First-principles data

formula & symmetry & functional & remark & maximum local magnetic moment [Bohr magnetons] & J_s [T] & E(lowest non-FM order) − E(FM) [meV per magnetic atom] \\
\hline
Tm3Ni2TaO9 & P21/c & r2SCAN+U & 4f moments left out & 1.69 & 0.00 & -34 \\
Cr1 Cu3 Ga2 O6 & P63/mcm, hexagonal & r2SCAN+U & - & 2.46 & 0.00 & -4 \\